Calculated properties

At the HSE06 ΔSCF on r²SCAN+rVV10 geometries level, an N atom (in C12H29N3Ta; bonded to 2 C and Ta; one of 2 alike) of the adsorbed product of the step O-H* + Ta(NtBu)(NEt2)3 → O-Ta(NtBu)(NEt2)2* + HNEt2 on amorphous HfO$_2$ bearing 6.7 OH groups per square nanometer (adsorbed at an areal density of 0.84/nm²) (remark: its lab check passed, but had no case like this; one small patch, and a learned potential made the glass; the product may have lower forms) shows a BE(N 1s) relative to E$_{vac}$ of the surface prior to adsorption (single-line experimental calibration) of 401.84 eV.
At the HSE06 level, V_Si near the interface of Al$_2$O$_3$ on the 4H polytype of SiC, (0001) face (4.0 Å into the 4H-SiC from interface 2, the C face, (000-1), of 4H-SiC against Al2O3, at a site bonded to 4 C, Fermi level at the VBM of 4H-SiC, against Si) (remark: one site in one model; the defect moves or rebonds away from this site; includes a wider rearrangement of the stack; involves a charge that breaks a bond of the interface's own; not converged with the cell's size; not checked against measurements) shows a formation energy of the defect with charge q = -2 of 8.66 eV and a formation energy of the defect with charge q = -3 of 11.07 eV.
According to ωB97X-D3(BJ), the oxidative addition reaction RuCl2(CO)2 + H2O → RuH(OH)Cl2(CO)2 in the gas phase has a Hirshfeld atomic charge on ruthenium in reactant 1 of 0.47 e, a length of the reacting O–H bond in the second reactant of 0.96 Å, a MBO(O–H) for the reacting bond in the second reactant of 1.00 and a Hirshfeld atomic charge q(O) in the second reactant of -0.33 e.
According to binary-encounter-Bethe (BEB) theory on G0W0 levels//ωB97X-D3(BJ), gaseous ZnCl2 (name: zinc dichloride) (remark: this method missed its lab check) has a maximum total electron-impact ionization cross section of 9.39 Å².
According to r²SCAN, an O atom (of a hydroxyl; neighbours Ga at 1.84 Å (which has 4 O), Ga at 1.88 Å (4 O); H at 0.996 Å; 1.0 Å from the defect) at interstitial H (charge -1; as a hydroxyl; nearest metals Ga at 2.4 Å, Ga at 2.5 Å, Zn at 2.8 Å, Ga at 2.8 Å and Zn at 3.3 Å) in amorphous oxide of Ga and Zn in the atomic ratio 1:2 (remark: not checked against measurements; a learned potential made the glass; it may ionize in a larger cell; metals trap two of the electrons, and in HSE06 such forms are almost never as stable as charge +1; includes a lasting rearrangement of the glass; without the cell's charged background, about 0.2 eV higher per unit of positive charge; with the core hole its sign may differ) has an initial-state chemical shift of the O 1s binding energy from its mean in the defect-free film of 0.95 eV and an initial-state O 1s core-level binding energy shift relative to the same atom in the defect-free structure of 0.81 eV.
According to RPBE on rescaled r²SCAN geometries, Pt$_2$Al$_3$ in P$\bar{3}$m1 (remark: not checked against measurements) has a bulk ballistic conductance per unit area along [01$\bar{1}$$\bar{1}$] at 300 K of 0.434 ×10¹⁵ S/m².
According to rev-vdW-DF2, inward diffusion of O at the Ru(10-11) surface (the most weakly bound atom of an adsorbed layer of 10.6 O atoms/nm² (7 per cell), with the others left on the surface, from its most stable site on the surface to that up to 2.15 Å deep) (remark: not checked against measurements) has an overall ΔE‡ (no ZPE correction) of 2.61 eV, a barrier zero-point correction ΔZPE of 0 eV and a pre-exponential factor k$_0$ of the rate coefficient at 300 °C of 3.9e+12 s⁻¹.
According to r²SCAN with half a core hole, an O atom (neighbours Zn at 1.90 Å (which has 3 O), Zn at 1.91 Å (3 O), Zn at 1.98 Å (5 O), In at 2.23 Å (5 O); 3.08 Å from the defect) at an O vacancy (charge +2; the missing O was bonded to 4 Zn; nearest metals Zn at 2.5 Å, Zn at 2.6 Å, Zn at 2.6 Å, Zn at 2.9 Å and Zn at 3.0 Å) in amorphous oxide with a metal composition of In:Ga:Zn = 5:1:6 (remark: such values missed their lab check; a learned potential made the glass) has an O K-edge XAS onset shift vs. the same atom in the defect-free structure of 0.22 eV and a shift in the center of gravity of the O K-edge absorption relative to the same atom without the defect of 0.11 eV.
According to r²SCAN, a Ga atom (bonded to 5 O; 3.68 Å from the defect) at an O vacancy holding one H (charge +1; as H on metal; the missing O was bonded to 3 Ga and 1 Zn; nearest metals Ga at 1.7 Å, Ga at 2.1 Å, Ga at 2.3 Å, Zn at 2.8 Å and Ga at 3.5 Å) in amorphous Ga-Zn oxide (Ga:Zn = 5:1) (remark: not checked against measurements; a learned potential made the glass; without the cell's charged background, about 0.2 eV higher per unit of positive charge; with the core hole its sign may differ) has an initial-state chemical shift of the Ga 1s binding energy from its mean in the defect-free film of 0.04 eV and an initial-state Ga 1s core-level binding energy shift relative to the same atom in the defect-free structure of 0.01 eV.
At the r²SCAN+rVV10 level, CO on Si(111) terminated by one OH group per surface Si atom (non-dissociative adsorption, θ = 0.87 nm⁻²) (remark: an idealized termination) shows a net Bader charge of the adsorbate of 0.01 e and a vacuum level shift ΔE$_{vac}$ due to adsorption of -0.03 eV.
At the HSE06 level, gallium vacancy in the vicinity of the interface between a pseudomorphic Al$_{0.5}$Ga$_{0.5}$N layer and GaN(0001) (GaN (0001) Ga-face against Al$_{0.5}$Ga$_{0.5}$N, interface 1, 3.6 Å into GaN, site bonded to 4 N) (remark: one site in one model; a metastable level; a broken-symmetry spin state; this method missed its lab check) shows a defect transition level above the valence band of GaN for charge +1 → 0, without lattice relaxation after the transition of 1.07 eV, an E$_{relax}$ after vertical transition (+1 → 0) of 0.37 eV, a defect transition level above the valence band of GaN for charge 0 → +1, without lattice relaxation after the transition of 0.22 eV, an E$_{relax}$ after vertical transition (0 → +1) of 0.48 eV and a ΔQ (+1/0) of 1.8 amu^½ Å.
According to r²SCAN+rVV10, a rearranged form of bare C54-TiSi2(001), after adsorbing 15.3 O per nm² (1.57 nm² cell) (remark: a rebuilt layer, which a real surface needn't reach; from a provisional projection) has a mean O-Ti ICOHP for added O bonded to 1 Si and 1 Ti of -5.34 eV, a mean O–Ti ICOBI bond order of added O atoms bonded to 1 Si and 1 Ti of 0.85, a mean O–Si bond ICOHP for added O coordinated by 1 Si and 1 Ti atoms of -9.84 eV and a mean O-Si bond order ICOBI for added O bonded to 1 Si and 1 Ti of 0.84.
According to r²SCAN on HSE06 geometries, F on C's site next to Ge on Si's site in 4H-SiC in P63mc (4H polytype, charge 0, spin 1/2, on the hexagonal site of Si and the quasi-cubic site of C, about C1 symmetry, nucleus: Si with 4 C at 1.89 to 1.90 Å, 2.66 Å from the atom with the most spin) has an atomic spin population (Voronoi partitioning) of 0.066 electrons.
According to optB88-vdW//rev-vdW-DF2, SiHCl2 adsorbed on Si-terminated MnP-type RhSi(011) (axes b < a < c) precovered with 4.4 CH2CHCH2 per nm² (1.58 nm² surface supercell) (remark: the same calculation in rev-vdW-DF2 missed its lab check on clean surfaces; the layer rearranges into a higher form than its reference, and a lower one may exist; an adsorbed state may be short-lived) has a change in adsorption energy relative to the clean surface (positive = weaker binding) of 1.09 eV.
According to PBE0-D3(BJ)/SMD//B3LYP-D4, the aqueous cleavage of the Si-Si bond of SiH2(SiH3)-SiH3 (a cluster model of silicon) by F⁻ (6 further explicit waters, etchant at 1 mol/L, associative path) (remark: this method missed its lab check) has a Gibbs free energy of association of the separated reactants into the reactant complex at 25 °C of 31.0 kJ/mol, a relative Gibbs energy of TS1 (Si-F formation, 25 °C, separated reactants taken as zero) of 64.4 kJ/mol, a Gibbs energy change from the separated reactants to the first intermediate (adduct) at 25 °C of 53.6 kJ/mol, a Gibbs free energy change at 25 °C from the separated reactants to the second intermediate, with the bond broken and a new group bonded to the central atom of 101.9 kJ/mol, a Gibbs free energy of intermediate 3 (bond cleaved, new group on the central atom) relative to the separated reactants at 25 °C of 98.3 kJ/mol and a ΔG(isolated reactants → TS4 with 2 H transfers) at 25 °C of 108.6 kJ/mol.
According to RPBE + Boltzmann transport, ZrP in Fm-3m (remark: the same calculation in r2SCAN missed its lab check) has an intrinsic (phonon-limited) resistivity ρ at 295 K of 29.4 μΩ·cm and an intrinsic (phonon-limited) resistivity ρ at 373 K of 37.5 μΩ·cm.